{"compound": "baddeleyite-type HfO2", "system": "diffusion of interstitial cobalt, path: the lowest for long-range travel within one plane, charge 0", "method": "HSE06", "remark": "a rival form or path lies close; the supercell may bias an open shell's anisotropy; not checked against measurements", "lowest principal value of the migration dipole tensor, P_saddle − ⟨P_ground⟩ with the ground state averaged over its orientations (positive when it dilates the lattice) [eV]": -0.4, "middle eigenvalue of ΔP = P_saddle − ⟨P_ground state⟩, with ⟨ ⟩ the average over orientations (positive for lattice expansion) [eV]": 15.4, "max. principal value of the migration dipole tensor, transition state minus orientational average of the ground state (> 0 for expansion) [eV]": 18.4}